| Formula | Theory | Remark | Barrier height from the adsorbed reactant to the transition state [eV] |
|---|---|---|---|
| the reaction SiHBr2* → SiBr2* + H* on Si-terminated Mo3Si(110) | rev-vdW-DF2 | this method missed its lab check | 0.45 |